Simulation summary

Crystal, Symmetry, Case, Theory, Formation energy [eV]
Ge3Si, Cmcm, "neutral Si-on-Ge antisite (next to 4 Ge), 32-atom cell, Ge-rich", DFT (r2SCAN), -0.05
monoclinic RbKAgP, P21/m, "neutral Rb on the Ag site, 32-atom supercell, elemental reference states", DFT (r2SCAN), 1.73